CrMn4Nb5 (P4/mmm) | r2SCAN | elastic tensor component C11: 425 GPa | elastic tensor component C12: 123 GPa | elastic tensor component C13: 116 GPa | elastic tensor component C33: 406 GPa | elastic tensor component C44: 72.7 GPa | elastic tensor component C66: 73.4 GPa
YPt4Ga6 (P-6m2) | r2SCAN (remark: metallic, and in good metals electrons carry most of the heat) | B/G ratio: 4.10 | v_l: 4.12 km s⁻¹ | transverse elastic wave velocity v_t: 1.77 km s⁻¹ | average acoustic velocity: 2.00 km s⁻¹ | Debye temperature: 232 K | minimal lattice thermal conductivity (k_min): 0.65 W/m·K
CaSe (P63/mmc) | r2SCAN+rVV10 shifted to the HSE06 gap | n_∞: 2.23 | ion-clamped dielectric constant: 4.95 | real part of the complex refractive index at 589 nm: 2.33 | Δn (long-wavelength limit): 0.034 | double refraction for 589 nm light: 0.034 | Abbe no.: 17 [experimental value: CaSe (B1, Fm-3m): refractive index = 2.274 (at 589 nm); CaSe (rock-salt, Fm-3m): electronic permittivity = 5.1]
F7H5K2 (P21/c) | r2SCAN + SOC | spin-splitting energy ΔE (VB): 0.00 meV | VB spin-splitting coefficient α: 0.00 eV Å | spin splitting of the conduction band: 0.00 meV | conduction-band spin-splitting constant α: 0.00 eV Å
Na2BaHgF8 (P2/m) | r2SCAN | energy separation to the next valence band of the same spin: 0.12 eV
C19H11BrN2O3 (P-1) | r2SCAN+rVV10 | effective mass of holes at 2° to the a-axis: 5.6 m0
SmOI (P4/nmm) | r2SCAN+rVV10 | Sm 5d electron count per atom (filled states): 1.4 | VBM-referenced center of mass of the occupied Sm 5d partial DOS: -2.84 eV | O 2p electron count per atom (filled states): 4.8 | VBM-referenced center of mass of the occupied O 2p partial DOS: -2.54 eV | I 5p electron count per atom (filled states): 5.4 | VBM-referenced center of mass of the occupied I 5p partial DOS: -1.33 eV
Pd4TiZn3 (I4/mmm) | r2SCAN | average Ti Bader charge: 1.53 e | average Pd Bader charge: -0.65 e | average Zn Bader charge: 0.35 e